DFT results

Compound & Space group & System & Theory & Remark & Result \\
\hline
amorphous In-Zn oxide (In:Zn = 1:1) & - & O atom (bonded to 1 In and 2 Zn; 3.03 Å from the defect) at interstitial H (charge +1; as a hydroxyl; nearest metals Zn at 2.3 Å, Zn at 2.3 Å, Zn at 2.6 Å, Zn at 2.9 Å and In at 3.0 Å) & HSE06 on r2SCAN geometries & such values missed their lab check; a learned potential made the glass & C_Q (e²qQ/h) of ¹⁷O 3.62 MHz \\
alpha-quartz SiO2 & P3221 & Re on Si's site, charge +1, spin 1, about C2 symmetry, nucleus: O with 2 Si at 1.60 to 1.62 Å, 3.99 Å from the atom with the most spin, mean of 2 alike & r2SCAN on HSE06 geometries & in a test radical the isotropic part was over 25% off the all-electron value & isotropic ¹⁷O HFCC -0.51 MHz; anisotropic ¹⁷O hyperfine coupling constant b (A∥ = a + 2b) -0.36 MHz \\
bare Ta(110) & - & surface Ta atom (bonded to H and 10 Ta, and to Si of the adsorbate; 0.1 Å above the adsorbate-free surface's top heavy atom; Ta-Ta 2.85 to 3.37 Å, Ta-adsorbate Si 2.93 Å; one of 2 alike) beside reacted Si2H6 (split into H2Si2 (on Ta) and 4 × H (on Ta)), coverage 0.81 per nm² & PBEsol ΔSCF on r2SCAN+rVV10 geometries & its lab check passed, but had no case like this; other products may be lower & binding energy of the Ta 4f7/2 photoemission line (zero at the Fermi level, calibrated using one measured line) 22.12 eV; Ta 4f7/2 CLS relative to the substrate component 0.55 eV \\
4H-carborundum & - & complex formed by a Mg-for-Si substitution and a Ti-for-Si substitution, 4H, q = -1, C1 defect symmetry & PBEsol at r2SCAN's lattice & - & average distance between the defect Mg atom and 4 neighboring C atoms 2.090 Å \\
gas-phase abstraction Cu(iPr-amd) + O → Cu(CH$_3$CH(CH$_3$)NC(CH$_3$)NC(CH$_3$)CH$_3$) + OH & - & iPr-amd: N,N'-diisopropylacetamidinate & transition-state theory with Eckart tunneling on PBE0-D3(BJ)//ωB97X-D3(BJ) & not checked against measurements; in ωB97M-V at 300 °C it's limited by collisions, so only an upper bound; overstated, as the saddle lies below the reactants; the pair may be trapped as a complex & log10 k at 100 °C (high-pressure limit, k in cm³ molecule⁻¹ s⁻¹) -9.2; log10 k at 200 °C (high-pressure limit, k in cm³ molecule⁻¹ s⁻¹) -9.2; log10 k at 300 °C (high-pressure limit, k in cm³ molecule⁻¹ s⁻¹) -9.1; log10 k at 400 °C (high-pressure limit, k in cm³ molecule⁻¹ s⁻¹) -9.1 \\
hydroxylated (001) surface of anatase TiO$_2$ with 4.7 terminal OH groups per nm² & - & surface Ti atom (bonded to 6 O; 1.4 Å below the adsorbate-free surface's top heavy atom; one of 2 alike) beside intact adsorbed butanal, surface coverage 0.78 nm⁻² & r2SCAN on r2SCAN+rVV10 geometries & the real surface's full reconstruction is left out; at best metastable, as a reacted form is lower; a bond of the surface opens & ground-state QTAIM charge of Ti 2.35 e; net Bader charge of the core-ionized titanium atom, core-hole charge included 2.15 e; spread of the Ti 2p3/2 initial-state shifts across like atoms (highest minus lowest) 0.15 eV \\
amorphous Ga-Zn-O with Ga:Zn = 1:2 & - & O atom (bonded to 1 Ga and 3 Zn; 3.72 Å from the defect) at an O vacancy (charge +2; the missing O was bonded to 3 Zn; nearest metals Zn at 1.8 Å, Zn at 1.9 Å, Ga at 3.0 Å, Ga at 3.1 Å and Ga at 3.2 Å) & HSE06 on r2SCAN geometries & such values missed their lab check; a learned potential made the glass; includes a lasting rearrangement of the glass & C_Q (e²qQ/h) of ¹⁷O -2.95 MHz \\
amorphous In-Ga-Zn-O (In:Ga:Zn = 2:1:3) & - & Zn atom (bonded to 5 O; to 4 O without the defect; 3.81 Å from the defect) at an O vacancy holding one H (charge +1; as H on metal; the missing O was bonded to 1 In and 2 Zn; nearest metals Zn at 1.8 Å, In at 2.0 Å, Zn at 2.6 Å, Zn at 3.4 Å and Zn at 3.4 Å) & HSE06 on r2SCAN geometries & such values missed their lab check; a learned potential made the glass & C_Q(⁶⁷Zn) 21.6 MHz \\
zinc blende aluminium antimonide & - & I-for-Sb substitution & DD-RSH-CAM & spin-orbit coupling matters here, and is left out & trap level E$_t$ − E$_v$ (2+/0) 1.19 eV; trap depth E$_c$ − E$_t$ (2+/0) 0.61 eV \\
hexagonal InN (indium mononitride) & P6$_3$mc & hexagonal wurtzite, tensile loading parallel to [10-10], cell otherwise free to deform & HSE06 on r2SCAN geometries & the same calculation in r2SCAN missed its lab check & ideal strength in tension, estimated at the strain where the r2SCAN stress peaks 25.8 GPa \\
OH-covered amorphous Al$_2$O$_3$ (7.2 nm⁻²) & - & etch step *Al + *OH + HI(g) → *Al-I + H2O(g) (HI turning OH into H2O), surface unit cell of 1.11 nm² & rev-vdW-DF2//r2SCAN+rVV10 & not checked against measurements; a higher saddle may lie on the way; a lower path may exist; one patch of a glass that a learned potential made; other bonds change too; the saddle covers only a later part of the step; the saddle covers only part of the step; the surface is metastable, as it has a lower form & reverse activation energy from the adsorbed products 0.08 eV \\
amorphous In-Ga-Zn-O (In:Ga:Zn = 2:1:1) & - & In atom (with a share of the trapped electrons; neighbours O at 2.10, 2.14, 2.23 and 2.36 Å; nearest metal In at 2.86 Å; 3.39 Å from the defect) at interstitial H (charge -1; as a hydroxyl; nearest metals Zn at 2.6 Å, Ga at 2.7 Å, In at 2.7 Å, In at 2.7 Å and Zn at 3.1 Å) & r2SCAN meta-GGA & not checked against measurements; a learned potential made the glass; it may ionize in a larger cell; metals trap two of the electrons, and in HSE06 such forms are almost never as stable as charge +1; without the cell's charged background, about 0.2 eV higher per unit of positive charge; with the core hole its sign may differ & initial-state contribution to the In 1s binding energy shift from the average over In atoms in the defect-free film 0.03 eV; initial-state contribution to the In 1s binding energy shift, referenced to the same atom with no defect present 0.66 eV \\
MoO$_2$Cl$_2$ on the clean WC(0001) surface, W-terminated & - & 1.14 intact molecules per nm² & r2SCAN+rVV10 & partly dissociated, with a bond stretched by over 18%; at best metastable, as a reacted form is lower in r2SCAN+rVV10 & shortest Mo-W bond length between adsorbate and surface 2.69 Å; shortest Cl-W bond length between adsorbate and surface 2.55 Å; shortest O-W bond length between adsorbate and surface 2.00 Å; largest Δr(Mo–O) upon adsorption 0.394 Å; largest Δr(Mo–Cl) upon adsorption 0.123 Å \\
amorphous In-Ga-Zn-O (In:Ga:Zn = 1:4:1) & - & Ga atom (neighbours O at 1.81, 1.86 and 1.87 Å; H at 1.63 Å; nearest metal Ga at 2.95 Å; 1.63 Å from the defect) at an O vacancy holding one H (charge +1; as H on metal; the missing O was bonded to 3 Ga and 1 Zn; nearest metals Ga at 1.8 Å, Ga at 2.0 Å, Ga at 2.4 Å, Zn at 2.6 Å and Ga at 3.6 Å) & LAK ΔSCF on r2SCAN geometries & not checked against measurements; a learned potential made the glass; without the cell's charged background, about 0.2 eV higher per unit of positive charge & core-electron binding energy shift ΔCEBE of Ga 2p from the Ga mean in the defect-free film 0.03 eV \\
a (001) superlattice of perovskite BaTiO3 and BaZrO3 & - & 3 and 1 cation planes in turn, stress-free, space group Pmc21, pseudocubic axes a ≤ b, single domain at 0 K and fixed strain & r2SCAN+rVV10 with PBEsol's Born charges and ε∞ & this method missed its lab check; the cell is polar, so this may be a frozen ferroelectric's response & smallest principal value of the zero-frequency dielectric tensor 23.2; intermediate principal static relative permittivity 32.1; max. principal static k-value 85.3 \\
zinc blende gallium monoarsenide & - & complex formed by an O-for-As substitution and a H interstitial defect, charge +2, Cs symmetry, local vibrational mode: the highest of 5, mainly a stretch of O-H & r2SCAN meta-GGA & - & harmonic vibrational wavenumber 3602 cm⁻¹; vibrational wavenumber in the harmonic approximation using a cell with 64 sites and a single k point 3610 cm⁻¹; harmonic frequency with the defect's H replaced by D 2621 cm⁻¹; harmonic wavenumber after ¹⁶O → ¹⁸O isotopic substitution of the defect's oxygen 3590 cm⁻¹ \\